Computed values

| crystal | symmetry | system | functional | electron work function [eV] |
|---|---|---|---|---|
| (100) La1 Ru1 Sn3 surface | No. 107 | 9.5 Å film | optPBE-vdW | 4.28 |